{"formula": "zinc-blende GaP", "case": "Zr on the Ga site, in its lowest form at each charge", "xc": "r²SCAN", "remark": "not checked against measurements", "relaxation volume (charge +1, Fermi level at the valence band top) [Å³]": 14.3, "relaxation volume (charge +1, Fermi level at the conduction band bottom) [Å³]": 11.2, "slope of the formation energy with tensile biaxial strain in the (001) plane (charge +1, Fermi level at the valence band top) [meV/%]": -90, "slope of the formation energy with tensile strain under uniaxial stress along [110] (charge +1, Fermi level at the valence band top) [meV/%]": -44}
{"formula": "zinc-blende CdTe", "sg": "No. 216", "case": "Te vacancy, in its lowest form at each charge", "xc": "HSE", "remark": "not checked against measurements", "relaxation volume (charge +2, Fermi level at the valence band top) [Å³]": 38.1, "relaxation volume (charge +2, Fermi level at the conduction band bottom) [Å³]": 65.6, "slope of the formation energy with tensile biaxial strain in the (001) plane (charge +2, Fermi level at the valence band top) [meV/%]": -66, "slope of the formation energy with tensile strain under uniaxial stress along [110] (charge +2, Fermi level at the valence band top) [meV/%]": -33}
{"formula": "wurtzite GaN", "sg": "P63mc", "case": "Fe on Ga's site next to P on N's site, in its lowest form at each charge", "xc": "r²SCAN", "remark": "not checked against measurements", "relaxation volume (charge 0) [Å³]": 14.5, "slope of the formation energy with tensile biaxial strain in the (001) plane (charge 0) [meV/%]": -290, "slope of the formation energy with tensile strain under uniaxial stress along [100] (charge 0) [meV/%]": -98}
{"formula": "monoclinic HfO2", "sg": "P21/c", "case": "Si on Hf's site next to W on Hf's site, in its lowest form at each charge", "xc": "r²SCAN", "remark": "not checked against measurements", "relaxation volume (charge +2, Fermi level at the valence band top) [Å³]": -7.0, "relaxation volume (charge +2, Fermi level at the conduction band bottom) [Å³]": -5.3, "slope of the formation energy with tensile biaxial strain in the (001) plane (charge +2, Fermi level at the valence band top) [meV/%]": 191, "slope of the formation energy with tensile strain under uniaxial stress along [100] (charge +2, Fermi level at the valence band top) [meV/%]": 79}
{"formula": "cubic MgO", "sg": "No. 225", "case": "complex of Li on the Mg site and Li on the Mg site, in its lowest form at each charge", "xc": "HSE", "remark": "not checked against measurements", "relaxation volume (charge 0) [Å³]": 1.2}
{"formula": "rutile SnO2", "sg": "P42/mnm", "case": "interstitial Fe, in the lowest form on its migration path", "xc": "r²SCAN", "remark": "not checked against measurements", "relaxation volume (charge +3, Fermi level at the valence band top) [Å³]": 10.6, "relaxation volume (charge +3, Fermi level at the conduction band bottom) [Å³]": 36.3}
{"formula": "zinc-blende AlAs", "sg": "No. 216", "case": "complex of O on the As site and an Al vacancy, in its lowest form at each charge", "xc": "HSE", "remark": "the spin is unsure; not checked against measurements", "relaxation volume (charge 0) [Å³]": -31.2, "slope of the formation energy with tensile biaxial strain in the (001) plane (charge 0) [meV/%]": 154, "slope of the formation energy with tensile strain under uniaxial stress along [110] (charge 0, minimum over orientations) [meV/%]": 16, "slope of the formation energy with tensile strain under uniaxial stress along [110] (charge 0, maximum over orientations) [meV/%]": 135}
{"formula": "ordered Hf₀.₅Zr₀.₅O₂", "sg": "No. 7", "case": "complex of Sc on the Hf site and Sr on the Hf site, an ordered alloy, in its lowest form at each charge", "xc": "HSE", "remark": "not checked against measurements", "relaxation volume (charge -1, Fermi level at the valence band top) [Å³]": 14.0, "relaxation volume (charge -1, Fermi level at the conduction band bottom) [Å³]": 12.3, "slope of the formation energy with tensile biaxial strain in the (001) plane (charge -1, Fermi level at the valence band top) [meV/%]": -179, "slope of the formation energy with tensile strain under uniaxial stress along [100] (charge -1, Fermi level at the valence band top) [meV/%]": -64}
{"formula": "4H-SiC", "case": "complex of B on the C site and Be on the Si site, in its lowest form at each charge", "xc": "r²SCAN", "remark": "the pair may not be bound; not checked against measurements", "relaxation volume (charge -3, Fermi level at the valence band top) [Å³]": 4.8, "relaxation volume (charge -3, Fermi level at the conduction band bottom) [Å³]": 3.7, "slope of the formation energy with tensile biaxial strain in the (001) plane (charge -3, Fermi level at the valence band top) [meV/%]": -29, "slope of the formation energy with tensile strain under uniaxial stress along [100] (charge -3, Fermi level at the valence band top, minimum over orientations) [meV/%]": -13, "slope of the formation energy with tensile strain under uniaxial stress along [100] (charge -3, Fermi level at the valence band top, maximum over orientations) [meV/%]": -11}
{"formula": "α-CaF₂", "case": "complex of Cd on the Ca site and a Ca vacancy, in the lowest form on its migration path", "xc": "GGA-PBEsol", "remark": "a rival form or path lies close; not checked against measurements", "relaxation volume (charge -2, Fermi level at the valence band top) [Å³]": 16.4, "relaxation volume (charge -2, Fermi level at the conduction band bottom) [Å³]": -5.3}
{"formula": "c-In₂O₃", "case": "complex of Al on the In site and Si on the In site, in its lowest form at each charge", "xc": "HSE", "remark": "not checked against measurements", "relaxation volume (charge +1, Fermi level at the valence band top) [Å³]": -17.9, "relaxation volume (charge +1, Fermi level at the conduction band bottom) [Å³]": -12.0, "slope of the formation energy with tensile biaxial strain in the (001) plane (charge +1, Fermi level at the valence band top, minimum over orientations) [meV/%]": 130, "slope of the formation energy with tensile biaxial strain in the (001) plane (charge +1, Fermi level at the valence band top, maximum over orientations) [meV/%]": 285, "slope of the formation energy with tensile strain under uniaxial stress along [110] (charge +1, Fermi level at the valence band top, minimum over orientations) [meV/%]": -16, "slope of the formation energy with tensile strain under uniaxial stress along [110] (charge +1, Fermi level at the valence band top, maximum over orientations) [meV/%]": 138}
{"formula": "α-Al₂O₃", "case": "complex of Y on the Al site and Zn on the Al site, in its lowest form at each charge", "xc": "r²SCAN", "remark": "not checked against measurements", "relaxation volume (charge -1, Fermi level at the valence band top) [Å³]": 19.3, "relaxation volume (charge -1, Fermi level at the conduction band bottom) [Å³]": 11.4, "slope of the formation energy with tensile biaxial strain in the (001) plane (charge -1, Fermi level at the valence band top) [meV/%]": -643, "slope of the formation energy with tensile strain under uniaxial stress along [100] (charge -1, Fermi level at the valence band top, minimum over orientations) [meV/%]": -247, "slope of the formation energy with tensile strain under uniaxial stress along [100] (charge -1, Fermi level at the valence band top, maximum over orientations) [meV/%]": -205}
{"formula": "cubic GaAs", "case": "Mo interstitial defect, in its lowest form at each charge", "xc": "r²SCAN", "relaxation volume (charge 0) [Å³]": 7.9, "slope of the formation energy with tensile biaxial strain in the (001) plane (charge 0) [meV/%]": -41, "slope of the formation energy with tensile strain under uniaxial stress along [110] (charge 0) [meV/%]": -20}